DFT results

| Compound | Symmetry | Case | Method | Remark | Calculated bandgap energy [eV] | experiment |
|---|---|---|---|---|---|---|
| Fe3NiO6 | Cmmm | uniaxial strain ∥ [001]: -4.5% | r2SCAN | - | 0.00 | - |
| PbZn7S7Se | P3m1 | - | r2SCAN | - | 0.60 | - |
| AlGa2N2P | Imm2 | - | HSE06 | - | 1.14 | - |
| Se3W | Pm-3m | - | HSE06 | - | 0.00 | - |
| Bi3CdCsMg3 | Pmm2 | - | PBEsol | - | 0.36 | - |
| C2HgN2Te2 | C2/m | - | DD-PBE0 | - | 2.55 | - |
| Mn2Sn2Y | I4/mmm | - | PBEsol | not the ground state | 0.00 | - |
| AsCd6Na3P5Rb3 | P31m | - | HSE06 | - | 0.94 | - |
| Cd5Sc4Zr | P4/mmm | at the lattice parameters of Sc4ZrZn5 | BEEF-vdW | - | 0.00 | - |
| C2MoTa | P-6m2 | - | HSEsol | - | 0.00 | - |
| ordered Cd0.75Hg0.25Te | Fmm2 | +1.5% axial strain along [110] at fixed cross-section | GW (G0W0 from r2SCAN) | - | 1.06 | Cd0.75Hg0.25Te (alloy, F-43m): optical gap 1.03 eV (film, electrodeposited, annealed at 300 C, optical absorption) |
| zinc-blende ZnSe | F-43m | +3.6% shear strain between [110] and [001] | PBEsol | - | 1.13 | unstrained ZnSe (F-43m): band gap 2.58 eV (298 K) |
| BaFeLaNbO6 | I-4 | - | SCAN+rVV10 | - | 0.00 | - |
| Mg3MoN4 | Pmn2_1 | (010) in-plane biaxial strain of -0.75% | HSE06 | - | 4.34 | - |
| Cd3Mg2S3Se2 | Imm2 | uniaxial strain ∥ [001]: +0.5% | HSE06 | - | 2.35 | - |
| PtZn8 | I4/mmm | on the lattice of PtAu8 | PBEsol | - | 0.00 | - |
| AlRh2W | P4/mmm | +2% biaxial strain in (100), no Poisson relaxation | mTASK | - | 0.00 | - |
| ordered In0.625Ga0.375Se | P3m1 | - | rev-vdW-DF2 | - | 0.27 | - |
| Fe3Ni7PdPt | Pmmm | - | rMGGAC | - | 0.00 | - |
| MnPtPd2 | P4/mmm | - | HSE06 | - | 0.00 | - |
| normal spinel Al2MgO4 | - | +1.5% axial strain along [111] at fixed cross-section | r2SCAN | - | 6.03 | - |
| Mg3Zn5S6Te2 | P3m1 | - | HISS+SOC | - | 1.45 | - |
| Ag3S4TlZr | P-43m | (001) in-plane biaxial strain of -1% | HSE06 | - | 2.86 | - |
| Al8Eu2Ge3Rh2Si | I4mm | - | SOGGA | - | 0.00 | - |
| CaGa4O7 | C2/c | uniaxial strain ∥ [100]: +1.6% | SCAN+rVV10 | - | 3.12 | - |
| Ta2Nb2CN3 | Cm | -3% uniaxial strain along [100] | PBEsol | - | 0.00 | - |
| GePbSi | P-3m1 | at the lattice parameters of SnGeSi | HSE06 | - | 0.00 | - |
| Cl4La3NdTe4 | Fmm2 | - | HSE06 | - | 1.06 | - |
| palmierite-type K2Mo2O8Pb | - | - | HSE06 | - | 4.55 | - |
| Cl6CsV | R-3m | - | GW (G0W0 from r2SCAN) | - | 2.92 | - |
| AuNaTe2 | C2/m | (001) in-plane biaxial strain of +2% | r2SCAN+rVV10 | - | 0.00 | - |
| CsInSe | P4/nmm | - | M08-HX | - | 2.83 | - |